Calculations on Ba3Sc2ZrO9 [P-3m1, #164] (+4.5% biaxial strain in (11-20), no Poisson relaxation) with HSEsol+SOC yield a calculated band gap of 0.00 eV. With r2SCAN, we obtain for V2MoAl [Immm, #71] a calculated band gap of 0.00 eV. With PBEsol, we obtain for Pd7Ag [Fm-3m, #225] a calculated band gap of 0.00 eV. Calculations on B19 WIr [Pmma, #51] (+1.6% biaxial strain in (001), no Poisson relaxation) with LDA yield a calculated band gap of 0.00 eV. Calculations on MgIr2Ga [P4/mmm, #123] with TM yield a calculated band gap of 0.00 eV. Calculations on HfZrS2Te2 [Cm] (-1% biaxial strain in the (100) plane) with v2-sregTM yield a calculated band gap of 0.00 eV. Calculations on SnPtS2Te2 [P3m1, #156] (+1% (0001) biaxial strain) with r2SCAN+D3(BJ) yield a calculated band gap of 0.00 eV. Calculations on TaAsO [P2_1/c, #14] with HISS (remark: doubtful) yield a calculated band gap of 0.34 eV. With PBEsol, we obtain for TiNbZn4 [F-43m, #216] a calculated band gap of 0.00 eV. With CAM-B3LYP, we obtain for BaYAgS2Se [Cmcm, #63] a calculated band gap of 5.12 eV. Calculations on CuAlSnSe4 [I-4, #82] with TASK yield a calculated band gap of 1.44 eV. As measured, CuAlSnSe4 (tetragonal) has a band gap of 1.9 eV. Calculations on NiAs-type scandium monotelluride (ε_[1-100] = +2%, uniaxial) with HISS yield a calculated band gap of 0.00 eV. Calculations on Sr3CaO4 [Pm-3m, #221] with DD-RSH-CAM yield a calculated band gap of 6.56 eV. Calculations on Ba4ZnCd [Cmmm, #65] (-3% (001) biaxial strain) with r2SCAN yield a calculated band gap of 0.00 eV. Calculations on NaTlO2 [R3m] with LDA yield a calculated band gap of 0.56 eV. Calculations on Zn2SiGeSe6 [R3] (+1.5% uniaxial strain along [0001]) with HSE06+D3(BJ) yield a calculated band gap of 1.03 eV.